Calculated properties

Task: estimate the HSE06 (relaxed in HSE06) result for fluorine substituting for oxygen in amorphous InGaZnO₄ (O site, d(O–Ga) = 1.85, 1.86 Å and d(O–Zn) = 2.11 Å in the pristine structure, EF = E_CBM, chemical potentials from ½F₂ and ½O₂) (remark: a learned potential made the glass; not checked against measurements; one site in one model; includes a lasting rearrangement of the glass).
Answer: formation energy in charge state -1 -1.10 eV

Q: What does detailed balance with unit sticking on rev-vdW-DF2 give for CHCOH on the (10-15) surface of ruthenium (remark: this method missed its lab check on binding energies)?
A: The log10(kd/s⁻¹) for desorption at 200 °C is -22.9, the log10(kd/s⁻¹) for desorption at 300 °C is -15.7 and the log10(kd/s⁻¹) for desorption at 400 °C is -10.8.

Q: What does transition-state theory on r2SCAN+rVV10 give for the etch step (*N)2(*NH)SiF + H2O(g) → (*N)2SiF(OH)···*NH2 (H2O adding across the Si-N back bond (to *NH); biaxially strained by -2%) on β-Si3N4(0001) with 6.0 NH2 and 6.0 NH per nm² (1.44 nm² cell) (remark: this method missed its lab check on barriers)?
A: The decadic logarithm of the barrier-crossing frequency per vacant site in s⁻¹ from the gas at 1 Torr and 25 °C is -19.9, the decadic logarithm of the barrier-crossing frequency per vacant site in s⁻¹ from the gas at 1 Torr and 250 °C is -10.8, the decadic logarithm of the barrier-crossing frequency per vacant site in s⁻¹ from the gas at 1 Torr and 600 °C is -5.8, the log10 of the forward rate constant (s⁻¹) at 25 °C, starting from the adsorbed reactant is -17.1, the log10 of the forward rate constant (s⁻¹) at 250 °C, starting from the adsorbed reactant is -5.2 and the log10 of the forward rate constant (s⁻¹) at 600 °C, starting from the adsorbed reactant is 1.1.

Q: What does r2SCAN+rVV10 give for a single Au adatom on bare α-quartz SiO2(0001), closed by siloxane bridges (remark: this method missed its lab check on metal adatoms)?
A: The E_ads (vs. isolated atom, negative = bound) is -0.277 eV.

Q: What does ωB97M-V//r2SCAN+rVV10 give for HCHO/Si(100)-(2×1)-Cl (one Cl bonded to each dimer atom) (coverage 0.85 per nm², reacted: its O on 1 Si, its C on 1 Si, inserted into a surface bond, and in the surface 1 Si-Si bond opened) (remark: not checked against measurements; other products may be lower)?
A: The adsorption energy of the reacted state relative to the gas-phase molecule (negative if exothermic) is -1.45 eV.

Task: estimate the transition-state theory on r2SCAN+rVV10 result for the reaction OH* + BuCCH → C6H9* + H2O (BuCCH = 1-hexyne) on a-HfO₂ with a surface OH coverage of 6.7 per nm² (1.19 nm² periodic slab, gas held at 10 Pa) (remark: not checked against measurements; one patch of a glass that a learned potential made).
Answer: EA (Arrhenius) for volatile product desorption at 250 °C 0.84 eV, log10 of the pre-exponential of the product desorption step in s⁻¹ at 250 °C 16.6 and log10(k_des/s⁻¹) of the gaseous product at 250 °C 8.5

Q: What does rev-vdW-DF2 give for Mo adatoms on Mo(321) (periodic surface cell of 1.11 square nanometres) (remark: not checked against measurements; lies above a mixture of thinner and denser layers in rev-vdW-DF2)?
A: The mean formation energy per adsorbate under Mo-rich conditions (μ_Mo of the bulk solid) at 3.6 nm⁻² is 0.10 eV, the mean formation energy per adsorbate under Mo-rich conditions (μ_Mo of the bulk solid) at 7.2 nm⁻² is 0.04 eV, the mean formation energy per adsorbate under Mo-rich conditions (μ_Mo of the bulk solid) at 9.0 nm⁻² is 0.04 eV and the mean formation energy per adsorbate under Mo-rich conditions (μ_Mo of the bulk solid) at 12.6 nm⁻² is 0.02 eV.

Task: estimate the optB88-vdW//rev-vdW-DF2 result for the reaction TiBr₄* + AlH₂* → AlH₂Br* + TiBr₃* on the Al-terminated Al₃Ti(110) surface (remark: this method puts whole depositions too far uphill; the program warned about an electronic state).
Answer: ΔE of reaction with adsorbates at infinite separation -0.07 eV

Q: What does ωB97M(2)//PBE0-D3(BJ) give for the gas-phase reaction RhCl(cod) → Rh(cod) + Cl (cod: 1,5-cyclooctadiene) (remark: not checked against measurements)?
A: The bond dissociation enthalpy at 298 K is 410.3 kJ/mol.

Task: estimate the r2SCAN+rVV10 on rev-vdW-DF2 geometries result for an ordered monolayer of the thiol C12H26S (R-SH → RS* + ½ H2, R = dodecyl) on pristine (111) facet of Rh (coverage 5.36 molecules nm⁻², 1 per surface cell) (remark: not checked against measurements).
Answer: energy change per molecule on reaction of the gas with the uncoated surface (negative if energy is released) -2.91 eV and substrate workfunction (WF) before SAM deposition 5.25 eV

Task: estimate the LAK on r2SCAN geometries result for an In atom (bonded to 6 O; 3.58 Å from the defect) at an O vacancy (charge 0; the missing O was bonded to 2 In, 1 Ga and 1 Zn; nearest metals Ga at 1.8 Å, In at 2.1 Å, In at 2.1 Å, Zn at 2.5 Å and Ga at 3.5 Å) in a-InGaZnO (In:Ga:Zn = 5:1:3) (remark: such values missed their lab check, which had only other elements; a learned potential made the glass; the sign means little, as η is near 1).
Answer: ¹¹⁵In NMR quadrupolar coupling parameter C_Q -72 MHz

Task: estimate the DFT (r2SCAN) result for a free-standing 0.72 nm thick (100) film of NiAl (space group Pm-3m) (5 atomic layers, both faces Al-terminated, with 6.1 O atoms/nm² adsorbed in an ordered layer on the top face, 300 K, current along [010]) (remark: not checked against measurements).
Answer: width-normalised Sharvin conductance GSh/W 7.66 G₀/nm, ballistic conductance per unit cross-sectional area 0.830 ×10¹⁵ S/m², Sharvin conductance per unit area relative to the bulk value 0.840 and conductivity relative to bulk at the same constant relaxation time 0.590